Simulation summary

Compound  Symmetry  Case  Method  Remark  Result
anatase TiO2  -  Bi substitutional on Ti, charge 0, spin 1/2, about D2d symmetry, nucleus: O with 2 Ti at 1.97 to 1.99 Å and 1 Bi at 2.18 Å, 2.18 Å from the atom with the most spin, mean of 2 alike  PBEsol on HSE06 geometries  this charge is never the stable one  ¹⁷O A_iso -13.4 MHz; anisotropic ¹⁷O hyperfine coupling constant b (A∥ = a + 2b) -15.6 MHz; nuclear quadrupole coupling constant of ¹⁷O 3.16 MHz; atomic spin population (Voronoi partitioning) 0.102 electrons
SiO2 on the (0001) and (000-1) surfaces of 4H-SiC  -  C atom (bonded to 3 Si at 1.85 to 1.86 Å and 1 Sb at 2.16 Å; bonded to the added Sb; 1.4 Å into the 4H-SiC from the interface at the Si face (0001) of 4H-SiC) at a Si dangling bond (backed by three C) with Sb in place of the Si (charge 0; 0.3 Å into the 4H-SiC from the interface at the Si face (0001) of 4H-SiC) in a stack  r²SCAN ΔSCF on HSE06 geometries  atoms' shifts narrowly missed their lab check; one small model of the interface  E_B(C 1s, with defect) − E_B(C 1s, same atom without defect) -0.13 eV
Cu3Al  Pmmn  self-supporting film (orientation (001), thickness 1.34 nm), with b longer than a, 12 atomic layers, Al/Cu-terminated top and bottom, cleaved 0.77 Å above the next Cu layer  PBEsol on rescaled r²SCAN geometries  this method missed its lab check on elements' work functions  Φ 4.49 eV
TiSi2  Cmcm  Y on Si's site, the lowest of the inequivalent sites  RPBE on r²SCAN geometries  not checked against measurements  defect formation energy of dissolved Y, chemical potentials fixed by bulk Y and bulk Si 2.06 eV
amorphous Ni60Nb40 with one Nb atom replaced by V  -  averaged over sites  RPBE on r²SCAN geometries  not checked against measurements; a learned potential made the glass; only 2 sites gave a value; sites were chosen for an easy hop of the host's atom  binding energy of the solute–V_Nb pair at neighbouring sites (positive = bound) -0.08 eV; migration barrier into a neighboring Nb vacancy 0.81 eV
AlN(0001), with three F for every four top Al atoms  -  C atom (bonded to N and Al of the surface) of reacted CF2 (split into C (on Al and N) and 2 × F (on Al)), coverage 1.00 per nm²  r²SCAN ΔSCF on r²SCAN+rVV10 geometries  not checked against measurements; the slab has an unscreened polarization field; other products may be lower; less sure, as electrons probably drifted into a level that the hole pulls down  E_B(C 1s) − E_B(C 1s of C bonded to 2 F in gas-phase CF2) -5.34 eV; final-state effect on the C 1s core-electron binding energy shift from C bonded to 2 F in gaseous CF2 -3.18 eV
amorphous multicomponent oxide with In, Ga and Zn cations in a mole ratio of 3:1:1  -  O atom (bonded to 2 In and 1 Zn; 3.88 Å from the defect) at an O vacancy (charge +2; the missing O was bonded to 3 In and 1 Zn; nearest metals In at 2.2 Å, In at 2.4 Å, Zn at 2.7 Å, In at 2.7 Å and Zn at 2.9 Å)  LAK on r²SCAN geometries  such values missed their lab check; a learned potential made the glass  ¹⁷O quadrupole coupling C_Q (eQV_zz/h) 5.59 MHz
parallel-plate capacitor of wurtzite-type Al0.67Sc0.33N(0001) with both Pt(111) plates grounded  -  8 cation planes thick, ordered alloy with zigzag chains of the rarer cation, fcc Pt strained to fit the film, single domain, with In in place of all the outermost cations at its top interface  RPBE on r²SCAN+rVV10 geometries  not checked against measurements; a band edge is near the Fermi level in r2SCAN+rVV10, so carriers may spill into the film; an interface reacted; such voltages were far off in lab checks, mostly with the wrong sign  built-in voltage V_bi (top minus bottom electron barrier, D = 0) 0.80 V
amorphous multicomponent oxide with In, Ga and Zn cations in a mole ratio of 2:3:1  -  Ga atom (bonded to 5 O; 3.66 Å from the defect) at interstitial H (charge -1; as H on metal; nearest metals In at 1.7 Å, In at 3.0 Å, Ga at 3.1 Å, Ga at 3.3 Å and Ga at 3.6 Å)  DFT (r2SCAN)  such values missed their lab check; a learned potential made the glass; usually not the lowest form at this charge  ⁷¹Ga quadrupolar coupling constant C_Q -7.4 MHz; quadrupolar asymmetry 0.70
Al(Me-amd)(CH3) adsorbed on Al/Ru-terminated RuAl(110)  -  Me-amd: N,N'-dimethylacetamidinate  rev-vdW-DF2  -  net QTAIM charge on the adsorbate 0.60 e; adsorbate-induced work function change, one adsorbate per 1.01 nm² -1.06 eV; top harmonic vibrational frequency of the adsorbed species 3051 cm⁻¹
adsorbate-free β-Ga2O3(010)  -  reaction TiCl4 → TiCl3* + Cl* (dissociative adsorption), 1.37 nm² simulation cell  HSE06-D3(BJ)//r²SCAN+rVV10  not checked against measurements; other bonds change too  product energy referenced to the separated reactants -4.13 eV
atomic P on the Co/Si-terminated CoSi2(110) surface  -  1.2 P atoms/nm², most stable site  rev-vdW-DF2  -  vertical position of P above the clean surface's outermost atoms 1.58 Å; d_min(P–Si) 2.24 Å; d_min(P–Co) 2.39 Å; AIM atomic charge q_P -0.73 e